Computed values

- bare Mo(110), reaction Ta(NtBu)(NMe2)3 → Ta(NMe2)3* + NtBu* (Ta(NtBu)(NMe2)3 = (tert-butylimido)tris(dimethylamido)tantalum), 1.12 nm² cell: optB88-vdW//r2SCAN+rVV10 (remark: r2SCAN+rVV10 missed its lab check on barriers; crowded by its periodic images) reaction barrier from the adsorbed state 0.79 eV, transition-state energy relative to the separated reactants -2.91 eV
- heavily hafnium-doped ZnO (P63mc, 6.25% of the zinc replaced, 2.6×10²¹ dopant atoms/cm³), periodic array of neutral dopants, at the undoped r2SCAN lattice, site symmetry 3m: r2SCAN meta-GGA (remark: not checked against measurements) average distance from Hf to its nearest neighbors 1.961 Å, shortest Hf nearest-neighbor distance 1.955 Å, d_max(Hf–NN) 1.963 Å, off-site displacement of the hafnium atom 0.13 Å, average distance from the original host atom to its nearest neighbors before substitution 1.973 Å
- the MnP-type NiSi(010) / one sheet of h-BN / MnP-type NiSi(010) junction, listed from the bottom up, matched at 3:16:3 surface cells, strained by up to 2%, each crystal's close-packed rows turned from the last one's by 10° then 10°, taking the sheet's zigzag rows: r2SCAN+rVV10 (remark: an idealized interface; a layer is distorted or partly rebuilt; a lower structure may exist) interlayer spacing (between the lower NiSi and the h-BN) 3.31 Å, shortest Si-B distance (between the lower NiSi and the h-BN) 3.08 Å, shortest Si-N distance (between the lower NiSi and the h-BN) 2.95 Å, shortest Ni-B distance (between the lower NiSi and the h-BN) 2.62 Å, shortest Ni-N distance (between the lower NiSi and the h-BN) 2.15 Å
- clean NiSi(010) (Pnma setting, b the shortest axis), O atom (bonded to W, and to Si of the surface) of intact adsorbed WOCl4, coverage 0.89 per nm²: PBEsol ΔSCF on r2SCAN+rVV10 geometries (remark: its lab check passed, but had no case like this; the thin slab distorts; the surface is metastable, as it has a lower form; at best metastable, as a reacted form is lower) oxygen 1s electron binding energy below the Fermi level after calibration against a single experimental peak 531.16 eV
- SiC [P63mc], interstitial Ni at the C core of the basal 90° Shockley partial, 4H polytype, Burgers vector 1/3⟨1-100⟩, line along ⟨11-20⟩, glide plane (0001), core structure: glide set, with the double-period reconstruction, one defect per 12.3 Å of line: HSE06 on r2SCAN geometries (remark: the same calculation in r2SCAN missed its lab check in Si) Eb to the dislocation (Eb > 0 attractive), EF − E_VBM = 0.49 eV 2.65 eV, Eb to the dislocation (Eb > 0 attractive), EF − E_VBM = 2.91 eV 3.15 eV
- wurtzite Al0.75Sc0.25N with Ga on 50% of the cation sites, stress-free, one quasi-random Ga24Sc12Al12N48 cell, single domain: r2SCAN+rVV10 (remark: not checked against measurements) elastic stiffness constant C11 311 GPa, elastic stiffness constant C12 144 GPa, elastic stiffness constant C13 123 GPa, elastic stiffness constant C33 269 GPa, elastic stiffness constant C44 88 GPa
- bulk SiGe (F-43m) in which 3.12% of the silicon sites are occupied by lead (impurity density 7.3×10²⁰ cm⁻³), ordered alloy, periodic array of neutral dopants, at the undoped r2SCAN lattice, no spin-orbit coupling: HSE06 on r2SCAN geometries (remark: not checked against measurements) L-valley offset from the conduction band edge in the undoped material 0.427 eV, doping-induced change in the conduction valley offset EL − Ec 0.007 eV
- the gas-phase dissociative ionization e⁻ + SeF3 → SeF2 + F⁺ + 2 e⁻: B2GP-PLYP-D3(BJ)//ωB97X-D3(BJ) (remark: not checked against measurements) thermochemical threshold Eth(0 K) 20.02 eV
- β-silicon nitride [P63/m], pair made of an O atom occupying a N lattice site and a C atom occupying a Si lattice site (O_N–C_Si), charge -2, spin 1/2, on the N site with 3 Si at a mean 1.74 Å, about C1 symmetry, nucleus: Si with 4 N at 1.72 to 1.77 Å, 3.04 Å from the atom with the most spin: PBEsol on HSE06 geometries integrated spin magnetization in the atom's Voronoi volume 0.028 electrons
- adsorbed OOH on W(110): rev-vdW-DF2 (remark: some starts fell apart, so it may be short-lived) total net Bader charge summed over the adsorbate atoms -0.59 e, adsorbate-induced work function change, one adsorbate per 1.14 nm² 0.36 eV, largest harmonic frequency of the adsorbed species 3300 cm-1
- oxygen interstitial in a TiN(001)/amorphous SiO2/TiN(001) sandwich with 1.7 additional oxygen atoms per nm², 2.2 Å inside the electrode from interface 1, 8.6×10¹³ per cm²: DFT (PBEsol) (remark: one site in one model; the defect moves or rebonds away from this site) Bader charge of the O atom -1.37 e
- H_i in a-In-Ga-Zn-O (In:Ga:Zn = 3:1:1), mean over samples: HISS (remark: a learned potential made the glass; not checked against measurements; some of its traps are shallow in r2SCAN, and may ionise in a larger cell) (+1/-1) charge transition level below the conduction band minimum, between the most stable site of each charge state -0.47 eV